Simulation summary

Crystal & Symmetry & Functional & Result & experiment \\
\hline
orthorhombic MnRh$_2$Si$_2$ & No. 62 & r2SCAN meta-GGA & theoretical density 7.44 g/cm3; E$_{hull}$ (compound itself excluded from the hull) 263 meV/atom; cohesive energy (E$_{coh}$) 5.20 eV atom⁻¹; D(E$_F$) 0.45 per eV per atom & - \\
cubic La$_3$Pd$_3$Bi$_4$ & No. 220 & r2SCAN+rVV10 & theoretical density 9.95 g/cm3; E$_{hull}$ (compound itself excluded from the hull) 14 meV/atom; cohesive energy (E$_{coh}$) 4.59 eV atom⁻¹; D(E$_F$) 0.70 per eV per atom & - \\
RbCoBr3 & P63/mmc & r2SCAN+rVV10 & theoretical density 4.46 g/cm3; E$_{hull}$ (compound itself excluded from the hull) -3 meV/atom; cohesive energy (E$_{coh}$) 3.25 eV atom⁻¹ & - \\
monoclinic CuAs$_2$F$_7$ & No. 8 & r2SCAN+rVV10 & theoretical density 3.86 g/cm3; E$_{hull}$ (compound itself excluded from the hull) 122 meV/atom; cohesive energy (E$_{coh}$) 3.64 eV atom⁻¹ & - \\
tetragonal YVGe & No. 139 & r2SCAN meta-GGA & theoretical density 6.03 g/cm3; E$_{hull}$ (compound itself excluded from the hull) 115 meV/atom; cohesive energy (E$_{coh}$) 4.83 eV atom⁻¹; D(E$_F$) 0.61 per eV per atom & - \\
trigonal LiBe$_2$PCl$_2$ & No. 164 & r2SCAN+rVV10 & theoretical density 2.25 g/cm3; E$_{hull}$ (compound itself excluded from the hull) 71 meV/atom; cohesive energy (E$_{coh}$) 3.80 eV atom⁻¹ & - \\
monoclinic NaV$_2$O$_4$ & No. 11 & r2SCAN meta-GGA & theoretical density 3.79 g/cm3; E$_{hull}$ (compound itself excluded from the hull) 44 meV/atom; cohesive energy (E$_{coh}$) 5.63 eV atom⁻¹ & - \\
Rh2NiSn & Fm-3m & DFT (PBE) & theoretical density 10.71 g/cm3; E$_{hull}$ (compound itself excluded from the hull) 24 meV/atom; cohesive energy (E$_{coh}$) 5.08 eV atom⁻¹; D(E$_F$) 1.43 per eV per atom & - \\
orthorhombic ScMn$_9$Si$_6$ & No. 38 & r2SCAN meta-GGA & theoretical density 5.62 g/cm3; E$_{hull}$ (compound itself excluded from the hull) 31 meV/atom; cohesive energy (E$_{coh}$) 4.23 eV atom⁻¹; D(E$_F$) 0.56 per eV per atom & - \\
LaPtSn & P-6m2 & r2SCAN meta-GGA & theoretical density 10.03 g/cm3; cohesive energy (E$_{coh}$) 5.40 eV atom⁻¹; D(E$_F$) 0.474 per eV per atom & - \\
tetragonal Bi$_2$VO$_5$ & No. 107 & r2SCAN+U+rVV10 & theoretical density 8.24 g/cm3 & - \\
orthorhombic YNiGe$_2$ & No. 63 & r2SCAN meta-GGA & theoretical density 6.91 g/cm3; E$_{hull}$ (compound itself excluded from the hull) -16 meV/atom; cohesive energy (E$_{coh}$) 4.88 eV atom⁻¹; D(E$_F$) 0.40 per eV per atom & - \\
tetragonal CsTaN$_2$ & No. 122 & r2SCAN+rVV10 & theoretical density 6.78 g/cm3; E$_{hull}$ (compound itself excluded from the hull) -256 meV/atom; cohesive energy (E$_{coh}$) 5.85 eV atom⁻¹ & - \\
monoclinic AgCuO$_2$ & No. 12 & r2SCAN+rVV10 & theoretical density 7.28 g/cm3; E$_{hull}$ (compound itself excluded from the hull) 32 meV/atom; cohesive energy (E$_{coh}$) 3.77 eV atom⁻¹; D(E$_F$) 0.15 per eV per atom & - \\
tetragonal Ra$_3$Mo$_2$O$_5$N$_2$ & No. 139 & r2SCAN meta-GGA & theoretical density 8.43 g/cm3; E$_{hull}$ (compound itself excluded from the hull) 97 meV/atom; cohesive energy (E$_{coh}$) 5.33 eV atom⁻¹ & - \\
monoclinic NaNi$_3$O$_5$ & No. 11 & r2SCAN+U & theoretical density 5.40 g/cm3; D(E$_F$) 0.049 per eV per atom & - \\
rhombohedral BeBON & No. 160 & r2SCAN meta-GGA & theoretical density 3.26 g/cm3; E$_{hull}$ (compound itself excluded from the hull) 150 meV/atom; cohesive energy (E$_{coh}$) 6.43 eV atom⁻¹ & - \\
Ba2Sn & Pnma & DFT (PBE) & theoretical density 4.88 g/cm3; E$_{hull}$ (compound itself excluded from the hull) -58 meV/atom; cohesive energy (E$_{coh}$) 2.94 eV atom⁻¹; D(E$_F$) 0.01 per eV per atom & - \\
tetragonal Cs$_2$MgI$_4$ & No. 139 & r2SCAN+rVV10 & theoretical density 4.21 g/cm3; E$_{hull}$ (compound itself excluded from the hull) 26 meV/atom; cohesive energy (E$_{coh}$) 2.86 eV atom⁻¹ & - \\
tetragonal Ca$_2$CoOsSi$_2$ & No. 115 & r2SCAN meta-GGA & theoretical density 5.57 g/cm3; E$_{hull}$ (compound itself excluded from the hull) -16 meV/atom; cohesive energy (E$_{coh}$) 4.91 eV atom⁻¹; D(E$_F$) 0.51 per eV per atom & - \\
tetragonal CsCo$_2$F$_7$ & No. 123 & r2SCAN+U & theoretical density 4.17 g/cm3 & - \\
scheelite-type yttrium vanadate & - & r2SCAN meta-GGA & theoretical density 4.78 g/cm3; E$_{hull}$ (compound itself excluded from the hull) 23 meV/atom; cohesive energy (E$_{coh}$) 6.63 eV atom⁻¹ & YVO4 (zircon, I41/amd): density = 4.23 g/cm³ (single crystal) \\
tetragonal Na$_4$AsI & No. 141 & r2SCAN+rVV10 & theoretical density 2.69 g/cm3; cohesive energy (E$_{coh}$) 2.33 eV atom⁻¹ & - \\
monoclinic BiCu$_2$I$_5$ & No. 8 & r2SCAN+rVV10 & theoretical density 5.84 g/cm3; E$_{hull}$ (compound itself excluded from the hull) 39 meV/atom; cohesive energy (E$_{coh}$) 2.57 eV atom⁻¹ & - \\